| Crystal | Symmetry | Method | Density of states within about 0.2 eV of the Fermi level [states/eV per atom] |
|---|---|---|---|
| CoPtSi2 | Pmc21 | PBEsol | 0.227 |